B3LYP-D4/C-PCM gives the first transition state in the aqueous cleavage of the B-O bond of B(OH)2-OSi(OH)3 (a cluster model of borosilicate glass) by HF (4 further explicit waters, etchant at 1 mol/L, associative path; at this point: B-F forms) a B-O distance (bond to the leaving group) of 1.401 Å, a magnitude of the imaginary frequency of 273 cm-1, a B-F distance (forming bond) of 1.945 Å and an angle between the forming bond and the bond to the leaving group of 99 degrees.